Computed values

[a tunnelling model on r2SCAN (VASP, relaxed)] Si/amorphous Ti₀.₅₀Si₀.₅₀ interface (sample 26) with S in place of Si at site 1 of layer 1 (neighboring atoms: 3 Ti and 3 Si): log10(contact resistivity in ohm-cm²) = -9.33
[r2SCAN (VASP)] O/Ir(111) system after a total O₂ exposure of 10 L at T = 700 K: differential E_ads(O) at final coverage = -1.49 eV, mean ΔE_ads per adsorbed O atom = -1.64 eV